First-principles data

bare Ge(100) in the p(2×2) buckled-dimer reconstruction, surface Ge atom (bonded to 3 Ge, and to O of the adsorbate; 0.6 Å below the adsorbate-free surface's top heavy atom) beside intact adsorbed acetone, coverage 0.78 per nm²; r2SCAN+rVV10; shortest bond length Ge-Ge: 2.45 Å; longest bond length Ge-Ge: 2.46 Å; bond length Ge-O (to the adsorbate): 1.85 Å
bare TiN(100), Cl atom (bonded to Ti of the surface) of reacted SiMeCl3 (split into CH3Cl2Si (on Ti) and Cl (on Ti)), coverage 0.86 per nm²; r2SCAN ΔSCF on r2SCAN+rVV10 geometries (remark: not checked against measurements; other products may be lower); core-level Cl 2p3/2 binding-energy shift (relative to Cl bonded to Si in gaseous SiMeCl3, after adding the adsorbate-free surface's work function): -5.49 eV; initial-state part of the Cl 2p3/2 shift (relative to Cl bonded to Si in gaseous SiMeCl3, after adding the adsorbate-free surface's work function): -2.97 eV; final-state (screening) part of the Cl 2p3/2 shift (relative to Cl bonded to Si in gaseous SiMeCl3, after adding the adsorbate-free surface's work function): -2.52 eV
aqueous conversion of [Sn(C2H4NO2)(OH)(H2O)] (distorted seesaw, singlet, ligand bound by 1 amine N and 1 carboxyl O) to [Sn(C2H4NO2)(OH)] (trigonal pyramidal, singlet, ligand bound by 1 amine N and 1 carboxyl O), balanced by liquid water; ligand, in any protonation state: glycinate; r2SCAN-D4/SMD//B3LYP-D4 with no outer waters (remark: not checked against measurements); standard Gibbs energy change at 25 °C: -4.7 kJ/mol
clean Si0.5Ge0.5(100)-p(2×2) with buckled dimers, surface Si atom (bonded to 2 Ge, and to O and Ru of the adsorbate; 0.1 Å below the adsorbate-free surface's top heavy atom) beside reacted RuO4 (split into ORu (on Ge and Si), 2 × O (on Ge and Si) and O (on Si)), coverage 0.82 per nm²; r2SCAN ΔSCF on r2SCAN+rVV10 geometries (remark: its lab check passed, but had no case like this; one random arrangement of the alloy; other products may be lower); core-level Si 2p3/2 binding energy (from the vacuum level of the adsorbate-free surface, calibrated to one measured line): 105.24 eV; core-level Si 2p3/2 binding-energy shift (relative to the substrate's own line): 1.03 eV; initial-state part of the Si 2p3/2 shift (relative to the substrate's own line): 0.87 eV; final-state (screening) part of the Si 2p3/2 shift (relative to the substrate's own line): 0.16 eV
HN(CH3)2* → N(CH3)2* + H* step on Al-terminated D0₂₃-ZrAl3(110); rev-vdW-DF2 (remark: not checked against measurements); reaction energy (each species adsorbed separately): -0.67 eV
alpha-quartz SiO2 [#154], Zr–Ga complex (Zr_Si–Ga_Si), charge 0, spin 1/2, about C1 symmetry; HSE (remark: HSE06, which gave the structure, may spread the hole too far); net spin on all the Ga atoms: -0.01 electrons; net spin on all the O atoms: 1.02 electrons; net spin on all the Si atoms: 0.00 electrons; net spin on all the Zr atoms: -0.01 electrons
the reaction AlCl2F* → AlClF* + Cl* on Al-terminated Ni2Al3(10-11); harmonic transition-state theory on r2SCAN+rVV10//rev-vdW-DF2 (remark: the same calculation in rev-vdW-DF2 missed its lab check on barriers); log10 of the forward rate constant in s⁻¹ (200 °C): 7.7; log10 of the forward rate constant in s⁻¹ (300 °C): 8.6; log10 of the forward rate constant in s⁻¹ (400 °C): 9.3; log10 of the backward rate constant in s⁻¹ (300 °C, per site at unit coverages): 9.9; log10 of the reaction probability per collision from the gas (300 °C): 0.0
tetragonal (P42/nmc) HfO2 with Ba on 3.12% of the cation sites and Ta on 6.25% of the cation sites, stress-free, one quasi-random Hf29Ta2BaO64 cell; r2SCAN+rVV10 (remark: this method missed its lab check; the tetragonal cell is distorted, and is tetragonal only on average); energy relative to the polar Pca21 phase: 46.1 meV per formula unit
oxygen vacancy (V_O) in the vicinity of the Si4O5N2/Si(001) interface, 4.7 Å into the amorphous Si4O5N2 from interface 1, at a site bonded to 2 Si; HSE (remark: one site in one model; one charge is only metastable; the defect moves or rebonds away from this site; its rebonding leaves an atom further out short of a bond; not converged with the cell's size; this method missed its lab check); transition level above valence band of Si (+2/+1): -0.35 eV; transition level below conduction band of Si (+2/+1): 1.48 eV; transition level above valence band of amorphous Si4O5N2 (+2/+1): 2.00 eV; transition level below conduction band of amorphous Si4O5N2 (+2/+1): 4.01 eV
Co substituting for Al at the coincidence interface of Al-terminated θ-CuAl2(001) with TiN(001), one solute atom per 0.72 nm², matched at 1:4 surface cells, rotated by 0°, TiN strained by 0.3% and 0.3%; GGA-PBEsol (remark: not checked against measurements; an idealized interface, with no sites tried inside the TiN); segregation energy from a substitutional site in bulk CuAl2 (negative if bound) (most stable site): -0.93 eV
Pbcn-phase HfO2 with Gd substituting 6.25% of the cations, compensated by O vacancies at 1.56% of O sites, clamped to the polar phase's (111) plane at +2% biaxial strain, in its own lowest orientation, one quasi-random Hf30Gd2O63 cell; r2SCAN+rVV10; mean Bader charge of Gd: 2.22 e; mean Bader charge of Hf: 2.73 e; mean Bader charge of O: -1.37 e
bare Ta(110) surface, surface Ta atom (bonded to H and 10 Ta, and to C and Ga of the adsorbate; 0.3 Å above the adsorbate-free surface's top heavy atom) beside the adsorbed product of the step GaMe3 → GaMe2* + Me*, coverage 0.81 per nm²; r2SCAN on r2SCAN+rVV10 geometries (remark: the product may have lower forms); Bader charge of Ta (ground state): 0.27 e; Bader charge of Ta (with the core hole, counting its charge): -0.45 e
theta-Al2O3, Si–Ga complex (Si_Al–Ga_Al), charge -1, C1 symmetry; r²SCAN; bond length Si-O (the shortest at the defect): 1.650 Å; net spin moment: 0 μB
N2O* → NO* + N* on Cp-precovered Rh(111) (1.9 Cp/nm²), 1.57 nm² cell; harmonic transition-state theory on r2SCAN+rVV10//rev-vdW-DF2 (remark: the same calculation in rev-vdW-DF2 missed its lab check on clean surfaces' barriers; the slab's lower magnetic state isn't used); log10 of the forward rate constant in s⁻¹ (200 °C): 8.7; log10 of the forward rate constant in s⁻¹ (300 °C): 9.4; log10 of the forward rate constant in s⁻¹ (400 °C): 10.0; log10 of the backward rate constant in s⁻¹ (300 °C, per site at unit coverages): -7.2; log10 of the reaction probability per collision from the gas (300 °C, if the layer doesn't block it): 0.0
wurtzite GaN, Mn–B complex (Mn_Ga–B_Ga), charge +1, C1 symmetry, local vibrational mode: the 7th highest of 10, mostly of atoms other than the defect's B, in a phonon gap; r²SCAN (remark: its lab check passed, but had no case like this); isotope shift of the harmonic wavenumber (¹⁰B in place of ¹¹B at the defect's B): 1.2 cm-1; isotope shift of the harmonic wavenumber (¹⁵N in place of ¹⁴N at a nearby N): -5.8 cm-1
RuOF4* → RuOF3* + F* on Ru(0001) precovered with 11.8 H/nm², 1.02 nm² cell; RPBE//rev-vdW-DF2 (remark: the top lies below the separated reactants or products); activation barrier from the adsorbed reactant: -0.03 eV; energy of the transition state relative to the gas-phase reactant: -1.30 eV; energy of the transition state less that on the clean surface, both relative to the gas: 1.54 eV
HfB2 [#191], added Zn atom, having taken the site of one B, which it pushed off; r²SCAN; magnetic moment of Zn: 0 μB; relaxation volume: 22.8 Å³; shortest Zn-B distance: 2.00 Å
the gas-phase protolysis MnCp2 + PH3 → Mn(PH2)Cp + CpH; ωB97X-D3(BJ) (remark: a ground state's spin is unsure); reaction entropy at 298 K and 1 bar: 35.8 J/(mol K); zero-point contribution to the reaction enthalpy: 7.5 kJ/mol
reaction [Ba(C2H3O2)(H2O)8]⁺ ⇌ [Ba(C2H3O2)(OH)(H2O)5] + 2 H2O + H⁺ in aqueous solution, ligand, in any protonation state: acetate; r2SCAN-D4/SMD//B3LYP-D4 with 12 explicit outer waters (remark: the same calculation in ωB97M-V/SMD missed its lab check; the method's mean absolute error on like measurements is 2.6 log units); pKa at 25 °C: 12.1
4H-SiC (P63mc) with Zn on 1.56% of the Si sites (7.6×10²⁰ cm⁻³), periodic array of neutral dopants, site beside 4 C (hexagonal), at the undoped r2SCAN lattice, site symmetry 3m, no spin-orbit coupling; r²SCAN (remark: not checked against measurements; another form is close in energy, and other methods may prefer it); band velocity relative to the undoped band's (corrected for the array's band folding, valence band, at the level that one hole per dopant would reach): 0.89; spectral weight kept by the unfolded band (valence band, at the level that one hole per dopant would reach): 65 %; share of the band on Zn (valence band, at the level that one hole per dopant would reach): 4.1 %; share of the band on the replaced atom before doping (valence band, at the level that one hole per dopant would reach): 0.4 %
fluorine-terminated bixbyite-type Y2O3(111) with a F surface density of 3.1 nm⁻², reaction Y* + 3 F* + 3 HCOOH(g) → Y vacancy + Y(HCOO)3(g) + 3 HF(g) at a top Y atom (originally bonded to 3 O and 3 F), 1.94 nm² cell; rev-vdW-DF2//r2SCAN+rVV10 (remark: r2SCAN+rVV10 missed its lab check on which materials etch); overall reaction energy per atom removed: 7.44 eV
initially bare InP(110), after adsorbing 1.4 Br per nm², 1.47 nm² cell; r2SCAN+rVV10 (remark: this method missed its lab check on level shifts); shift of the vacuum level from the unmodified surface (against the potential deep in the slab): 0.38 eV
zinc-blende ZnS(110) with one H2S per top-layer Zn, one third dissociated to SH + H, C atom (in C2H6In; bonded to 3 H and In; one of 2 alike) of the adsorbed product of the step S-H* + InMe3 → S-InMe2* + CH4, coverage 0.82 per nm²; r2SCAN+rVV10 (remark: the surface is metastable, as it has a lower form; the product may have lower forms); bond length C-H: 1.09 Å; bond length C-In: 2.15 Å; height above the adsorbate-free surface's top heavy atom: 2.5 Å
bare Al(111) surface, surface Al atom (bonded to 8 Al, and to O of the adsorbate; level with the adsorbate-free surface's top heavy atom) beside reacted W(CO)6 (split into C6O5W (on Al) and O (on Al)), coverage 0.91 per nm²; r2SCAN ΔSCF on r2SCAN+rVV10 geometries (remark: its lab check passed, but had no case like this; other products may be lower); core-level Al 2p3/2 binding energy (from the Fermi level, calibrated to one measured line): 73.08 eV; core-level Al 2p3/2 binding-energy shift (relative to the substrate's own line): 0.43 eV; initial-state part of the Al 2p3/2 shift (relative to the substrate's own line): 0.33 eV; final-state (screening) part of the Al 2p3/2 shift (relative to the substrate's own line): 0.10 eV
monoclinic ZrO2 [#14], C–C complex (C_O–C_O), charge -1, spin 1/2, on the O site with 4 Zr at a mean 2.21 Å and the O site with 3 Zr at a mean 2.09 Å, about C1 symmetry, nucleus: O with 3 Zr at 2.06 to 2.13 Å, 4.9 Å from the atom with the most spin; PBEsol on HSE06 geometries (remark: this charge is never the stable one); isotropic ¹⁷O hyperfine coupling a: -5.78 MHz; axial ¹⁷O hyperfine coupling b (A∥ = a + 2b): -0.85 MHz; quadrupole coupling eQVzz/h of ¹⁷O: -0.89 MHz; net spin on the atom (in its Voronoi cell): 0.006 electrons
(111) face of silicon with I at a coverage of 0.9 nm⁻² substituting for H in an original termination of one H per outermost atom, recoil ejection of SiI from the surface, kick along the outward normal to the group SiI as a whole, which has 3 Si-Si bonds to the surface and whose Si lies 2.49 Å below the highest atom, 1.15 nm² cell at 0 K; r²SCAN (remark: this method missed its lab check on differences between elements' cohesive energies); frozen-atom removal energy (to take neutral SiI far away with every atom frozen): 6.33 eV
(11-20) 4H-SiC with a nitrided SiO2 dielectric, Si atom (bonded to 1 H at 1.74 Å and 4 C at 1.89 to 1.97 Å; bonded to the added H; 3.7 Å into the 4H-SiC from the interface) at interstitial H (charge -1; 3.7 Å into the 4H-SiC from the interface) in a stack; PBEsol ΔSCF on HSE06 geometries (remark: atoms' shifts narrowly missed their lab check; one small model of the interface; the frozen core made Si's shifts 12% too large in test molecules); core-level Si 2p binding-energy shift (relative to the same atom without the defect): -0.59 eV; initial-state part of the Si 2p shift (relative to the same atom without the defect): -0.53 eV; final-state (screening) part of the Si 2p shift (relative to the same atom without the defect): -0.06 eV
amorphous Ga-Zn-O with Ga:Zn = 5:1, O atom (bonded to 2 Ga and 1 Zn; 2.53 Å from the defect) at an O vacancy holding two H (charge 0; as two H on metals; the missing O was bonded to 3 Ga; nearest metals Ga at 1.8 Å, Ga at 2.1 Å, Ga at 2.2 Å, Ga at 3.1 Å and Zn at 3.4 Å); HSE06 on r2SCAN geometries (remark: such values missed their lab check; a learned potential made the glass); quadrupole coupling C_Q of ¹⁷O: 5.49 MHz
an extra W atom in amorphous W50Si20N30, relaxed from the largest voids, mean over sites; PBEsol on r2SCAN geometries (remark: not checked against measurements; a learned potential made the glass; an estimate, as the glass settled further at some sites); solution energy (against bulk W): 0.40 eV
atomic N on fluorinated rutile-type GeO2(110) bearing 5.6 atop and 5.6 bridge-bonded F per nm², coverage 0.93 per nm²; r2SCAN+rVV10 (remark: not checked against measurements; depends on the slab's thickness; at best metastable, as a reacted form is lower in r2SCAN+rVV10); adsorption energy (negative if bound): -0.09 eV; adsorption energy (against half a free N2 molecule): 4.71 eV
aqueous half-reaction [TeOF4(OH)]⁻ + 2 H⁺ + 2 e⁻ ⇌ [TeF4(OH)]⁻ + H2O; ωB97M-V/SMD//B3LYP-D4 with no outer waters (remark: this method missed its lab check; the method's mean absolute error on like measurements is 0.49 V); standard reduction potential vs SHE: 1.28 V
amorphous Ga-Zn-O with Ga:Zn = 2:1, O atom (bonded to 1 Ga and 2 Zn; 3.21 Å from the defect) at an O vacancy holding one H (charge +1; as H on metal; the missing O was bonded to 2 Ga and 1 Zn; nearest metals Zn at 1.7 Å, Ga at 1.8 Å, Ga at 3.1 Å, Ga at 3.3 Å and Ga at 3.3 Å); r²SCAN (remark: such values missed their lab check; a learned potential made the glass); quadrupole coupling C_Q of ¹⁷O: -3.73 MHz; field-gradient asymmetry η: 0.88